Simulation summary

LAK on r2SCAN geometries predicts that a Ga atom (neighbours O at 1.82, 1.85, 1.90 and 1.92 Å; nearest metal Zn at 2.82 Å; 4.59 Å from the defect) at an O vacancy holding one H (charge 0; as H on metal; the missing O was bonded to 4 Zn; nearest metals Zn at 1.9 Å, Zn at 1.9 Å, Zn at 1.9 Å, Zn at 2.7 Å and Zn at 2.9 Å) in a-GaZnO (Ga:Zn = 1:5) (remark: not checked against measurements; a learned potential made the glass; it may ionize in a larger cell; the isotropic part lacks core polarization; this form is never the stable one in HSE06) has an isotropic hyperfine coupling a_iso of gallium-69 of 47.5 MHz, a principal hyperfine parameter Aii(⁶⁹Ga), smallest by absolute value of 45.8 MHz, a principal value of A(⁶⁹Ga) with the second-largest magnitude of 46.0 MHz and a largest-magnitude ⁶⁹Ga A-tensor principal component of 50.5 MHz.